Simulation summary

Calculations on interstitial Zr in diamond cubic Si in Fd-3m (charge 0, spin 1, about C3v symmetry, nucleus: Si with 4 Si at 2.31 to 2.49 Å and 1 Zr at 2.48 Å, 2.48 Å from the atom with the most spin) with r²SCAN on HSE06 geometries (remark: the ground state is unsure; not fully relaxed; the isotropic part lacks core polarization) yield a Si-29 contact hyperfine constant of 12.3 MHz and an anisotropic ²⁹Si hyperfine constant b (A∥ = a + 2b) of -0.39 MHz.